Computed values

r²SCAN+rVV10 predicts that an In₃Al₂N₂P₃(010) slab (space group Imm2, #44) (7.7 Å thick film) has an IP of 5.0 eV.